According to PBEsol on r2SCAN geometries, Al on Zr's site (2.8 Å into the orthorhombic Hf0.5Zr0.5O2 from the electrode's outer plane that the polarization points towards; nearest its centre are Al at 0.0 Å, O at 1.8 Å and O at 1.9 Å) in a stack of orthorhombic Hf<sub>0.5</sub>Zr<sub>0.5</sub>O<sub>2</sub> sandwiched between two TiN(111) electrodes (remark: atoms' shifts narrowly missed their lab check; one small model of the interface; the stack's own moments are left out) has a defect-induced Hf 4f BE shift without final-state effects (one atom 3.5 Å from the defect center, higher signed value of the 2 site types there) of -0.07 eV, an initial-state contribution to the defect-induced Zr 3d binding-energy shift of an atom 3.7 Å from the defect's center of -0.15 eV, an initial-state contribution to the defect-induced Zr 3d binding-energy shift of an atom 3.8 Å from the defect's center of -0.15 eV and an initial-state contribution to the defect-induced O 1s binding-energy shift of an atom 3.8 Å from the defect's center of -0.02 eV. According to PBEsol on HSE06+D3(BJ) geometries, interstitial H (charge -1; 1.2 Å into the amorphous HfO2 from the interface; nearest its centre are H at 0.0 Å, Hf at 1.9 Å and O at 2.6 Å) in a stack of amorphous HfO2 on monolayer WSe2 (remark: atoms' shifts narrowly missed their lab check; one small model of the interface) has an initial-state contribution to the defect-induced Hf 4f binding-energy shift of an atom 1.9 Å from the defect's center of -0.82 eV, an initial-state contribution to the defect-induced O 1s binding-energy shift of an atom 2.6 Å from the defect's center of -0.57 eV, a defect-induced O 1s XPS binding energy shift in the initial-state approximation for the one atom of the lower-valued of 2 types located 2.7 Å from the center of the defect of -0.36 eV, a mean initial-state O 1s core-electron binding energy shift (ΔCEBE) induced by the defect on 2 atoms lying 2.7 Å from its centre, the higher in value of 2 classes at that radius of -0.26 eV, an initial-state contribution to the defect-induced Se 3d binding-energy shift of an atom 2.9 Å from the defect's center of -0.21 eV and an initial-state contribution to the defect-induced Hf 4f binding-energy shift of an atom 3.3 Å from the defect's center of -0.12 eV. According to PBEsol on HSE06 geometries, an O vacancy (charge 0; 3.4 Å into the monoclinic HfO2 from the interface; nearest its centre are Hf at 1.9 Å, Hf at 2.0 Å and Hf at 2.1 Å) in a stack of monoclinic HfO2(001) on amorphous SiO2 (remark: atoms' shifts narrowly missed their lab check; one small model of the interface) has an initial-state contribution to the defect-induced Hf 4f binding-energy shift of an atom 1.9 Å from the defect's center of 0.07 eV, an initial-state contribution to the defect-induced Hf 4f binding-energy shift of an atom 2.0 Å from the defect's center of 0.02 eV, an initial-state contribution to the defect-induced Hf 4f binding-energy shift of an atom 2.1 Å from the defect's center of -0.32 eV, a defect-induced O 1s XPS binding energy shift in the initial-state approximation, averaged over 2 atoms located 2.5 Å from the center of the defect of 0.16 eV, an initial-state contribution to the defect-induced O 1s binding-energy shift of an atom 2.6 Å from the defect's center of 0.15 eV and an initial-state contribution to the defect-induced O 1s binding-energy shift of an atom 2.7 Å from the defect's center of 0.09 eV.